r2SCAN+rVV10 on rescaled r2SCAN geometries predicts that a neutral Si vacancy in NbSi2 [P6222] (removed Si referred to the pure element) (remark: not checked against measurements) has an energy of formation of 2.56 eV.